Within r2SCAN shifted to the HSE06 gap, monoclinic K2Na2IrO4 (space group P21/c) is found to have an onset of direct absorption at 10 per μm of 3.01 eV.